With r2SCAN, we obtain for the (100) surface of ScTa4C4 [I4/m] a surface energy σ of 2.51 J m-2.